Compound; Space group; System; Method; Remark; Workfunction [eV]
(001) orthorhombic Y6Rh5Ga surface; No. 71; 14.5 Å slab; HSE06; -; 3.4
(100) monoclinic Hf2Zr2VN5 surface; No. 12; 13.7 Å slab; HISS; -; 4.2
Au5CuBi4; -; (110)-oriented slab, ≈12 Å thick, Bi → Sb substitution at the outermost Bi sites; N12; -; 4.2
(010) orthorhombic PtSbSe surface; No. 31; 15.5 Å slab; r2SCAN+SOC; -; 4.4
monoclinic VSn2Se6; No. 12; freestanding sheet, number of layers: 1; r2SCAN+D3(BJ); -; 5.9
IrRhAl4; -; (010) film, about 7 Å thick (on the ordered crystal's own axes); HSE06; -; 4.5
Mg4AgIn5; -; (110) film, about 9 Å thick, with Cd for the outermost In; r2SCAN; -; 4.0
(001) triclinic Pt4Cu5Ge surface; No. 2; 11.5 Å slab; PBEsol; -; 5.1
Ga4TeSeS2; -; Sb substituting for Se in a sheet, 1 in 4; LDA; doubtful; 5.4
(010) orthorhombic RhNi3Si2 surface; No. 26; 20.7 Å slab; PBEsol; -; 4.7
SrLaSi3; Cmcm; (001) surface, 14.1 Å film; optB88-vdW; -; 2.8
Sr2NiO3Cl; P4/nmm; (100) surface, 9.5 Å film; r2SCAN; -; 4.5
(11-20) trigonal InSnBi surface; No. 156; 8.5 Å slab; HSE06; -; 4.1
LaRhSn; P-62m; (10-10) surface, 12.8 Å film; r2SCAN; -; 2.7
(10-10) hexagonal ScZn2 surface; No. 194; 13.5 Å slab; optPBE-vdW; -; 3.6
(11-20) rhombohedral Ru3PtAl4 surface; No. 166; 8.4 Å slab; PBEsol; -; 4.8
(101) tetragonal Nb5WMn4 surface; No. 123; 12.0 Å slab; HSE06; -; 4.1
Ti2TaNbC4; P4mm; (110) surface, 4.4 Å film; r2SCAN+SOC; -; 3.4
ScTi3; -; (001)-oriented slab, thickness ≈ 9 Å, indexed as {0001} in the underlying hexagonal cell, La substituted for the outermost Sc; r2SCAN; -; 3.3
(110) tetragonal Zr4TiZn5 surface; No. 123; 6.9 Å slab; r2SCAN; -; 4.1
(10-10) hexagonal Ti2Al surface; No. 189; 8.7 Å slab; SG4; -; 3.4
(001) cubic K3WS4 surface; No. 217; 19.0 Å slab; r2SCAN+SOC; -; 3.2
Pd3V2S8; -; P_S center (3-fold site) in a sheet, 12.5% P-doped; HSE06; doubtful; 6.7
Sc3Ta2NbC6; -; (010) film, about 14 Å thick ({11-20} on the underlying hexagonal axes); LDA; -; 3.8
(110) half-Heusler MgPdSb surface; No. 216; 11.1 Å slab; HSE06; -; 4.4
(0001) rhombohedral Au2CuZn4 surface; No. 166; 13.6 Å slab; OFR2; -; 4.1
(110) orthorhombic FeCo3Ge surface; No. 63; 7.6 Å slab; r2SCAN; -; 4.4
V6Ga2C; -; (101)-oriented slab, film thickness ~9 Å, plane indexed on the ordered lattice, Ta replacing the outermost V atoms; GAM; -; 3.8
(100) tetragonal LaPd5Ag2 surface; No. 139; 4.2 Å slab; PBEsol; -; 4.1
(110) tetragonal MoRh3Al2 surface; No. 123; 8.1 Å slab; PBEsol; -; 4.8
(100) monoclinic Y2Pd2Cu3 surface; No. 12; 8.9 Å slab; PBEsol; -; 3.4
(100) tetragonal TiPtAuCu surface; No. 119; 7.8 Å slab; PBEsol; -; 5.1